First-principles data

With DFT-r2SCAN, we obtain for Hg3Cd3Se2Te4 (space group #8) a volume of 33.2 Å³ per atom.

With DFT-HSE06, we obtain for AlTi2N (space group #194) (remark: doubtful: it includes the strain energy of another functional's geometry) an energy of formation of -1.27 eV per atom.

With WC, we obtain for Ga2NiZr6 (space group #189) a calculated band gap of 0.00 eV.

With DFT-r2SCAN, we obtain for RbCN (space group #59) a calculated smallest direct gap of 5.899 eV.